[DFT-PBEsol] periodic stack of TiO2 and HfO2 (001) layers sharing one rutile lattice, period: 2 + 1 cation planes, stress: zero, space group: P21/c (remark: not checked against measurements; the rutile cell can't hold a distortion that may lower it; functionals give different space groups): wavenumber of the lowest-lying optic mode at the Brillouin-zone centre (36-atom cell, no LO–TO splitting) = 45 1/cm, highest optic-mode wavenumber at the Brillouin-zone centre (cell of 36 atoms, LO–TO splitting omitted) = 800 1/cm
[DFT-PBEsol] TlCu2S2 (I4/mmm), geometry optimized at the r²SCAN level: mean Fermi velocity vF = 3.63 ×10⁵ m/s
[ωB97M-V//r2SCAN+rVV10 with a CCSD(T) cluster correction] amorphous SiO2 surface bearing 4.1 OH groups per nm², reaction O-H* + SiMe3(NEt2) → O-SiMe3* + HNEt2 (SiMe3(NEt2) = (diethylamino)trimethylsilane), A = 1.45 nm² per cell (remark: r2SCAN+rVV10 missed its lab check on barriers; one patch of a glass that a learned potential made; the reference surface relaxed to a lower form; the slab has a lower form): ΔETS (vs. separated reactants) = -0.67 eV, highest barrier measured from an on-path minimum = 0.54 eV
[DFT (r2SCAN)] ferroelectric LiNbO3, Cr_Li: number of unpaired electrons (q = +5) = 0.0, number of unpaired electrons (q = +4) = 1, number of unpaired electrons (q = +3) = 2, number of unpaired electrons (q = +2) = 3, number of unpaired electrons (q = +1) = 2, local magnetic moment on the Cr atom in charge state +4, within its PAW sphere = 1.09 μ_B
[HSE06 (partly with r2SCAN force constants) + T-matrix and Boltzmann transport] zinc-blende BP (F-43m), C on B's site, charge +1, no free-carrier scattering, 1e20 defects/cm³, 300 K, relaxation-time approximation (remark: the same calculation in r2SCAN missed its lab check on dopants that give free carriers): ν at 50% cumulative κL = 5.5 THz, mean free path below which phonons carry 50% of the heat = 630 nm
[DFT (r2SCAN)] amorphous In-Ga-Zn oxide (In:Ga:Zn = 4:2:3), Ga atom (with a share of the trapped electrons; neighbours O at 1.88, 1.93 and 1.94 Å; nearest metal Zn at 2.46 Å; 3.49 Å from the defect) at interstitial H (charge -1; as a hydroxyl; nearest metals In at 2.3 Å, In at 2.5 Å, Zn at 2.5 Å, In at 2.6 Å and In at 2.8 Å) (remark: a learned potential made the glass; metals trap two of the electrons, and in HSE06 such forms are almost never as stable as charge +1): additional s electron count in the atom's sphere compared with its defect-free value = 0.12
[RPBE//rev-vdW-DF2] CH3F on N/Ti-terminated TiN(100) (remark: the same calculation in rev-vdW-DF2 missed its lab check): surface binding energy of the adsorbate, Eb (negative if bound) = 0.06 eV, E_f [CH4(g)/HF(g)/H2(g) reference] = 1.27 eV
[r2SCAN+rVV10] dimerized Si(100)-(2×1) with one terminal Si-H bond per dimer atom, etch step (*Si)2(*SiH)Si(OH) + H2O(g) → (*Si)(*SiH)Si(OH)2 + *SiH (H2O breaking the Si-Si back bond), simulation cell of 1.18 nm² (remark: this method missed its lab check on barriers): intrinsic activation barrier (referenced to the adsorbed reactants) = 1.61 eV, transition state energy ETS referenced to the free reactants = 1.10 eV, reverse barrier height = 1.47 eV
[r2SCAN ΔSCF on r2SCAN+rVV10 geometries] bare InP(110), surface In atom (bonded to 3 P, and to Cl of the adsorbate; 0.3 Å below the adsorbate-free surface's top heavy atom) beside the adsorbed product of the step HfCl4 → HfCl3* + Cl*, coverage 0.68 per nm² (remark: its lab check passed, but had no case like this; the product may have lower forms): In 3d5/2 binding energy shift relative to the substrate peak = 0.07 eV, initial-state contribution to the In 3d5/2 core-level shift relative to the substrate peak = -0.22 eV, final-state (screening) contribution to the In 3d5/2 binding energy shift from the substrate line = 0.29 eV
[LAK] hexagonal RhB, geometry optimized at the r²SCAN level: Sharvin conductance per unit area through the (0001) plane = 0.479 ×10¹⁵ S/m², Sharvin conductance per unit area through the (10-10) plane = 0.341 ×10¹⁵ S/m², Sharvin conductance per unit area through the (11-20) plane = 0.348 ×10¹⁵ S/m², Sharvin conductance per unit area through the (10-11) plane = 0.409 ×10¹⁵ S/m²
[optB88-vdW//rev-vdW-DF2] cyclo[C(CH2CH3)CH2CH2CH2CHCH]_ads → cyclo[C(CH2CH3)CH2CH2CHCHCH]_ads + H_ads at the ruthenium (10-15) surface (remark: the same calculation in rev-vdW-DF2 missed its lab check): forward activation barrier from the adsorbed reactant = 0.41 eV
[PW6B95-D3(BJ)//ωB97X-D3(BJ)] intermediate in the insertion reaction Al(CH3)2Cl + SiH2 → Al(SiH2Cl)(CH3)2 in the gas phase, in the singlet state, with the new bonds and those yet to be cleaved (remark: not checked against measurements): enthalpy relative to the separated reactants at 298 K = -153.7 kJ/mol